Simulation summary

a shorted capacitor of polar (Pca21) Hf0.5Zr0.5O2 (001) between W(110) electrodes, 8 cation planes thick, ordered alloy, bcc W strained to fit the film, single domain, polarization counted from cubic fluorite, with Ge in place of all the outermost cations at its top interface, at the bottom electrode / r2SCAN+rVV10 (remark: this method missed its lab check; an interface reacted; includes any change in the interface's bonding) / ferroelectric modulation of the electron barrier height (polarisation away from minus towards the electrode): -0.58 eV / effective interfacial screening length: -0.053 Å
shorted thin-film capacitor of wurtzite-structured Al0.67Sc0.33N(0001) with Ti-terminated TiN(111) as top and bottom electrodes, 8 cation planes thick, ordered alloy with zigzag chains of the rarer cation, rock-salt TiN strained to fit the film, single domain, with Si in place of all the outermost cations at its top interface, at the top electrode / PBEsol with a finer k-mesh on r2SCAN+rVV10 geometries (remark: the same calculation in r2SCAN+rVV10 missed its lab check; the electrode is strained by up to 5.6%; an interface reacted; carriers spilled into the film in r2SCAN+rVV10, so barriers and fields reflect a pinned band edge, not the interface; includes any change in the interface's bonding) / ferroelectric modulation of the electron barrier height (polarisation away from minus towards the electrode): -2.07 eV
a shorted capacitor of wurtzite Zn0.67Mg0.33O (0001) between Ta(110) electrodes, 8 cation planes thick, ordered alloy with zigzag chains of the rarer cation, bcc Ta strained to fit the film, single domain / r2SCAN+rVV10 (remark: this method missed its lab check; an interface reacted; carriers spilled into the film in r2SCAN+rVV10, so barriers and fields reflect a pinned band edge, not the interface; includes any change in the interface's bonding) / ferroelectric modulation of the electron barrier height (polarisation away from minus towards the electrode): -0.11 eV / effective interfacial screening length: -0.006 Å
a shorted capacitor of polar (Pca21) Hf0.5Zr0.5O2 (001) between W-ended WN(0001) electrodes, 8 cation planes thick, ordered alloy, NiAs-type WN strained to fit the film, abrupt single-domain model, polarization counted from cubic fluorite / r2SCAN+rVV10 (remark: this method missed its lab check; the electrode is strained by up to 7.2%; sensitive to spin; includes any change in the interface's bonding) / ferroelectric modulation of the electron barrier height (polarisation away from minus towards the electrode): -0.16 eV / effective interfacial screening length: -0.013 Å
a shorted capacitor of polar (Pca21) Hf0.5Zr0.5O2 (001) between Ti-ended TiN(111) electrodes, 8 cation planes thick, ordered alloy, rock-salt TiN strained to fit the film, abrupt single-domain model, polarization counted from cubic fluorite, with Ru in place of the metal of the electrode's first plane at its top interface, at the bottom electrode / LDA on r2SCAN+rVV10 geometries (remark: the same calculation in r2SCAN+rVV10 missed its lab check; includes any change in the interface's bonding) / ferroelectric modulation of the electron barrier height (polarisation away from minus towards the electrode): 0.64 eV
short-circuited Pt(001)/PbZr0.5Ti0.5O3(001)/Pt(001) capacitor with a tetragonal P4mm film, 16 cation planes thick, ending in (Zr,Ti)O2 below and PbO above, ordered alloy, fcc Pt strained to fit the film, abrupt single-domain model, at the bottom electrode / PBEsol with a finer k-mesh on r2SCAN+rVV10 geometries (remark: the same calculation in r2SCAN+rVV10 missed its lab check; includes any change in the interface's bonding) / ferroelectric modulation of the electron barrier height (polarisation away from minus towards the electrode): 0.56 eV
a shorted capacitor of wurtzite GaN (0001) between SrO-ended SrVO3(001) electrodes, 8 cation planes thick, cubic perovskite SrVO3 strained to fit the film, abrupt single-domain model / LDA on r2SCAN+rVV10 geometries (remark: the same calculation in r2SCAN+rVV10 missed its lab check; an electrode reconstructed; sensitive to spin; carriers spilled into the film in r2SCAN+rVV10, so barriers and fields reflect a pinned band edge, not the interface; includes any change in the interface's bonding) / ferroelectric modulation of the electron barrier height (polarisation away from minus towards the electrode): 2.76 eV
ferroelectric Pca2_1 HfO2(001) film sandwiched between W(110) electrodes under short-circuit conditions, 8 cation planes thick, bcc W strained to fit the film, abrupt single-domain model, polarization counted from cubic fluorite, with 1 O removed for each outermost cation at its top interface, at the top electrode / r2SCAN+rVV10 (remark: this method missed its lab check; includes any change in the interface's bonding) / ferroelectric modulation of the electron barrier height (polarisation away from minus towards the electrode): 1.03 eV / effective interfacial screening length: 0.087 Å
a shorted capacitor of wurtzite Al0.67Sc0.33N (0001) between Ru(0001) electrodes, 8 cation planes thick, ordered alloy with zigzag chains of the rarer cation, hcp Ru strained to fit the film, abrupt single-domain model, with 1/3 N added for each outermost cation at its top interface, at the bottom electrode / TASK on r2SCAN+rVV10 geometries (remark: the same calculation in r2SCAN+rVV10 missed its lab check; includes any change in the interface's bonding) / ferroelectric modulation of the electron barrier height (polarisation away from minus towards the electrode): -0.30 eV
ferroelectric Pca2_1 Hf0.5Zr0.5O2(001) film sandwiched between Mo(110) electrodes under short-circuit conditions, 8 cation planes thick, ordered alloy, bcc Mo strained to fit the film, abrupt single-domain model, polarization counted from cubic fluorite, with Mg in place of all the outermost cations and 1 O removed for each outermost cation at its top interface, at the top electrode / LDA on r2SCAN+rVV10 geometries (remark: the same calculation in r2SCAN+rVV10 missed its lab check; includes any change in the interface's bonding) / ferroelectric modulation of the electron barrier height (polarisation away from minus towards the electrode): 0.17 eV
a shorted capacitor of wurtzite Al0.67Sc0.33N (0001) between Pt(111) electrodes, 8 cation planes thick, ordered alloy with zigzag chains of the rarer cation, fcc Pt strained to fit the film, abrupt single-domain model, with Ga in place of all the outermost cations at its top interface, at the bottom electrode / PBEsol on r2SCAN+rVV10 geometries (remark: the same calculation in r2SCAN+rVV10 missed its lab check; includes any change in the interface's bonding) / ferroelectric modulation of the electron barrier height (polarisation away from minus towards the electrode): -0.41 eV
FE KNbO3 (tetragonal, P4mm, (001) orientation) between the Ru-terminated faces of two RuAl(001) electrodes shorted together, 16 cation planes thick, ending in NbO2 below and KO above, CsCl-type RuAl strained to fit the film, abrupt single-domain model, at the bottom electrode / LDA on r2SCAN+rVV10 geometries (remark: the same calculation in r2SCAN+rVV10 missed its lab check; the electrode is strained by up to 5.8%; sensitive to the k-mesh; carriers spilled into the film in r2SCAN+rVV10, so barriers and fields reflect a pinned band edge, not the interface; includes any change in the interface's bonding) / ferroelectric modulation of the electron barrier height (polarisation away from minus towards the electrode): 0.71 eV
shorted thin-film capacitor of wurtzite-structured Ga0.67Sc0.33N(0001) with Ir-terminated IrAl(001) as top and bottom electrodes, 8-cation-plane alloy film, zigzag-chain minority-cation order, CsCl-type IrAl strained to match, abrupt contacts, single-domain state / RPBE on r2SCAN+rVV10 geometries (remark: the same calculation in r2SCAN+rVV10 missed its lab check; includes any change in the interface's bonding) / ferroelectric modulation of the electron barrier height (polarisation away from minus towards the electrode): 0.18 eV
a shorted capacitor of wurtzite Al0.86B0.14N (0001) between Ir(111) electrodes, 8 cation planes thick, ordered alloy with zigzag chains of the rarer cation, fcc Ir strained to fit the film, abrupt single-domain model / PBEsol on r2SCAN+rVV10 geometries (remark: the same calculation in r2SCAN+rVV10 missed its lab check; includes any change in the interface's bonding) / ferroelectric modulation of the electron barrier height (polarisation away from minus towards the electrode): 0.60 eV
shorted thin-film capacitor of wurtzite-structured Al0.86B0.14N(0001) with Nb-terminated NbN(111) as top and bottom electrodes, rock-salt NbN contacts strained to fit a film 8 cation layers thick, ordered alloy with the less common cation in zigzag chains, single polarization domain / PBEsol on r2SCAN+rVV10 geometries (remark: the same calculation in r2SCAN+rVV10 missed its lab check; an electrode reconstructed; an interface reacted; includes any change in the interface's bonding) / ferroelectric modulation of the electron barrier height (polarisation away from minus towards the electrode): -0.39 eV
short-circuited Pt(111)/Hf0.5Zr0.5O2(111)/Pt(111) capacitor with the film in the ferroelectric Pca2_1 phase, single-domain ordered-alloy film of 8 cation layers, abrupt interfaces, fcc-Pt coherently strained to the film, cubic fluorite as the polarization reference / RPBE on r2SCAN+rVV10 geometries (remark: the same calculation in r2SCAN+rVV10 missed its lab check; an electrode reconstructed; includes any change in the interface's bonding) / ferroelectric modulation of the electron barrier height (polarisation away from minus towards the electrode): 0.02 eV